DFT results

We ran GGA-PBEsol on the neutral point defect V$_\text{Sn}$ in Sn$_2$Pt$_9$Mn [P4/mmm] (supercell size: 24 atoms, reference: pure elements) and found that its E$_{form}$ is 2.83 eV.

We ran SevenNet-0 (machine-learned potential) on VTi$_2$CN$_2$ [I4/mmm] and found that its elastic stiffness constant C$_{44}$ is 74.42 GPa, its isotropic Poisson ratio (VRH) is 0.335, its polycrystalline P-wave velocity is 8.878 km/s, its polycrystalline transverse sound velocity is 4.423 km/s and its θ$_D$ from the mean sound velocity is 699.0 K.

When a freestanding sheet of ordered WS$_{1.4}$Se$_{0.6}$ [Cm] (2-layer-thick film) is calculated with rVV10 (remark: doubtful), the electron affinity χ is 3.86 eV.

When Pt$_2$CoIrLa$_6$ [R3] is calculated with vdW-DF2, the DOS near E$_F$ (about ±0.4 eV) is 0.824 states/eV per atom.

We ran GGA-PBEsol on AgCuPt$_2$Mn$_4$ [C222] (remark: not the ground state) and found that its Mn$_2$PtCu–Mn$_2$PtAg mixing energy (I$\bar{4}$m2 endmembers as reference) is 12.19 meV/atom, its isotropic Poisson ratio (VRH) is 0.322, its polycrystalline P-wave velocity is 4.465 km/s, its polycrystalline transverse sound velocity is 2.289 km/s and its θ$_D$ from the mean sound velocity is 316.1 K.

When Mn$_6$MoTi$_5$ [Immm] is calculated with HSE, the DOS near E$_F$ (about ±0.4 eV) is 0.800 states/eV per atom.

When Zn$_2$Au$_5$PdCa$_8$ [Fmm2] is calculated with MACE-MPA-0 (machine-learned potential), the Voigt–Reuss–Hill shear modulus is 18.93 GPa, the Young's modulus (Voigt–Reuss–Hill average) is 49.25 GPa, the highest Γ-point phonon frequency of the simulation cell is 166.3 cm-1, the Ca$_4$Au$_3$Zn–Ca$_4$Pd$_3$Zn mixing energy (Pmm2 endmembers as reference) is -0.826 meV/atom, the isotropic Poisson ratio (VRH) is 0.301 and the polycrystalline P-wave velocity is 3.268 km/s.

We ran GGA-PBEsol on a neutral Al vacancy (site 3 of 3) in Ca2PtPd3Al4 [P-4m2] (30-atom cell) and found that its DOS near E$_F$ (about ±0.4 eV) is 0.450 states/eV per atom.

When the neutral point defect O$_\text{i}$ in Ca$_2$SrBa$_9$ [P4/mmm] (supercell of 24 atoms) is calculated with GGA-PBEsol, the DOS near E$_F$ (about ±0.4 eV) is 1.343 states/eV per atom.

We ran r2SCAN+rVV10 on the VCaB$_4$(11$\bar{2}$0) surface [P6/mmm] (9.1 Å thick film) and found that its DOS near E$_F$ (about ±0.2 eV) is 0.328 states/eV per atom.

When a neutral Pd vacancy in Ti2PdSi2 [P4/mbm] (30-atom cell) is calculated with SCAN, the DOS near E$_F$ (about ±0.4 eV) is 0.598 states/eV per atom.

When the point defect Ta$_\text{Hf}$ in FeV$_3$Hf$_2$ [R$\bar{3}$m] (1/8 substitution) is calculated with optB88-vdW, the DOS near E$_F$ (about ±0.4 eV) is 0.973 states/eV per atom.